Crystal  Symmetry  Method  Result
NiHoC2  Amm2  r2SCAN meta-GGA  interband imaginary permittivity ε″ at 0.5 eV 3.8; interband imaginary permittivity ε″ at 0.75 eV 5.1; interband imaginary permittivity ε″ at 1 eV 5.4; interband imaginary permittivity ε″ at 1.25 eV 6.6; interband imaginary permittivity ε″ at 1.5 eV 9.7; interband imaginary permittivity ε″ at 2 eV 16
AuLa6As5  C2/m  r2SCAN+rVV10  interband imaginary permittivity ε″ at 0.5 eV 24; interband imaginary permittivity ε″ at 0.75 eV 10; interband imaginary permittivity ε″ at 1 eV 11; interband imaginary permittivity ε″ at 1.25 eV 5.3; interband imaginary permittivity ε″ at 1.5 eV 6.0; interband imaginary permittivity ε″ at 2 eV 13
GaNi9Ti2  P4/mmm  r2SCAN meta-GGA  interband imaginary permittivity ε″ at 0.5 eV 32; interband imaginary permittivity ε″ at 0.75 eV 32; interband imaginary permittivity ε″ at 1 eV 43; interband imaginary permittivity ε″ at 1.25 eV 56; interband imaginary permittivity ε″ at 1.5 eV 62; interband imaginary permittivity ε″ at 2 eV 36
LaRh3GeB  Cmcm  r2SCAN meta-GGA  interband imaginary permittivity ε″ at 3 eV 14; interband imaginary permittivity ε″ at 5 eV 8.6